DFT results

formula & symmetry & system & functional & remark & result \\
\hline
TaN & P-62m, hexagonal & cobalt-on-nitrogen substitution (Co(N)) & RPBE on r²SCAN geometries & not checked against measurements; may not be converged with the cell's size & Co impurity formation energy, referenced to bulk Co and N2 5.60 eV \\
Nb4N3 & I4/mmm, tetragonal & scandium-on-niobium substitution (Sc(Nb)), most stable of the symmetry-inequivalent sites, chemical-potential limits from the pure elements or the onset of spontaneous vacancies, other compounds neglected & optB86b-vdW on r²SCAN geometries & not checked against measurements & defect formation energy of dissolved Sc, Nb-rich chemical potentials, bulk Sc reference -1.63 eV; defect formation energy of dissolved Sc, N-rich chemical potentials, bulk Sc reference -3.64 eV \\